PBEsol on HSE06 geometries predicts that a complex of a Mg dopant on a Hf site and a C dopant on an O site in m-hafnium oxide (charge +1, spin 1/2, on the O site with 3 Hf at a mean 2.08 Å, about C1 symmetry, nucleus: Hf with 7 O at 2.01 to 2.27 Å and 1 C at 2.66 Å, 2.66 Å from the atom with the most spin) has an atomic spin population (Voronoi partitioning) of 0.012 electrons.

r²SCAN on HSE06 geometries gives a Cl dopant on an O site in cubic yttrium oxide [Ia-3] (charge 0, spin 1/2, about C1 symmetry, nucleus: Y with 5 O at 2.18 to 2.44 Å and 1 Cl at 2.64 Å, with the most spin) an atomic spin population (Voronoi partitioning) of 0.265 electrons.

PBEsol on HSE06 geometries predicts that a Rh dopant on a Sn site in rutile tin dioxide [P42/mnm] (charge 0, spin 1/2, about D2h symmetry, nucleus: Sn with 6 O at 2.06 to 2.07 Å, 5.87 Å from the atom with the most spin, mean of 4 alike) has an atomic spin population (Voronoi partitioning) of 0.000 electrons.

HSE06 gives a Pd dopant on a Si site in zinc-blende SiGe [F-43m] (an ordered alloy, charge +1, spin 1/2, about C3v symmetry, nucleus: Si with 4 Ge at 2.39 to 2.41 Å, 6.19 Å from the atom with the most spin, mean of 3 alike) (remark: sensitive to the k-mesh) an atomic spin population (Voronoi partitioning) of 0.032 electrons, a s-orbital spin population in the atom's PAW sphere of 0.002 electrons, a p-orbital spin population in the atom's PAW sphere of 0.013 electrons and a d-projected spin magnetization within the atom's PAW sphere of 0.001 electrons.

DD-PBE0 on HSE06 geometries predicts that a Ta dopant on a Ga site in zinc-blende gallium phosphide [F-43m] (charge 0, spin 1, about Td symmetry, nucleus: P with 3 Ga at 2.37 Å and 1 Ta at 2.42 Å, 2.42 Å from the atom with the most spin, mean of 4 alike) has an atomic spin population (Voronoi partitioning) of 0.051 electrons.

DD-PBE0 on HSE06 geometries predicts that a complex of a substitutional S impurity and a substitutional Au impurity in diamond cubic silicon (charge 0, spin 1/2, about Cs symmetry, nucleus: Si with 3 Si at 2.32 to 2.34 Å and 1 Au at 2.35 Å, 2.35 Å from the atom with the most spin) has an atomic spin population (Voronoi partitioning) of 0.014 electrons.

r²SCAN on HSE06 geometries gives a complex of a P dopant on a C site and a F dopant on a C site in 4H-silicon carbide (4H polytype, charge +1, spin 1/2, on the quasi-cubic site of C and the quasi-cubic site of C, about C1 symmetry, nucleus: Si with 3 C at 1.86 to 1.88 Å, with the most spin) an atomic spin population (Voronoi partitioning) of 0.407 electrons.

HSE06 predicts that a complex of a missing O atom and a Mg dopant on a Zr site in monoclinic zirconia [P21/c] (charge -1, spin 1/2, on the O site with 3 Zr at a mean 2.09 Å, about C1 symmetry, nucleus: Zr with 6 O at 2.04 to 2.26 Å, with the most spin) has an atomic spin population (Voronoi partitioning) of 0.365 electrons, a s-orbital spin population in the atom's PAW sphere of 0.035 electrons, a p-orbital spin population in the atom's PAW sphere of 0.008 electrons, a d-projected spin magnetization within the atom's PAW sphere of 0.158 electrons and an atomic f spin population ρf (PAW sphere) of 0.001 electrons.

r²SCAN on HSE06 geometries predicts that a complex of a Ti dopant on a Hf site and a N dopant on an O site in HfSiO4 (hafnium silicate) [I41/amd] (charge 0, spin 1/2, about Cs symmetry, nucleus: O with 1 Si at 1.62 Å and 2 Hf at 2.11 to 2.26 Å, 2.84 Å from the atom with the most spin, mean of 2 alike) has an atomic spin population (Voronoi partitioning) of 0.014 electrons.

DD-PBE0 on HSE06 geometries gives a W interstitial in α-alumina [R-3c] (charge +2, spin 1, about S6 symmetry, nucleus: W with 6 O at 2.08 Å and 2 Al at 2.31 Å, part of the defect and with the most spin) an atomic spin population (Voronoi partitioning) of 1.459 electrons.

PBEsol on HSE06 geometries gives a complex of a Na interstitial and a C dopant on a Si site in low quartz (silica) (charge 0, spin 1/2, about C1 symmetry, nucleus: Si with 4 O at 1.61 to 1.62 Å, 2.9 Å from the atom with the most spin) an atomic spin population (Voronoi partitioning) of 0.023 electrons.

PBEsol on HSE06 geometries gives Mg on Si's site next to Ti on Si's site in beta-Si3N4 [P63/m] (charge -1, spin 1/2, about C1 symmetry, nucleus: Si with 4 N at 1.72 to 1.74 Å, 1.74 Å from the atom with the most spin, the lower in isotropic coupling's size of 2 such) an atomic spin population (Voronoi partitioning) of 0.007 electrons.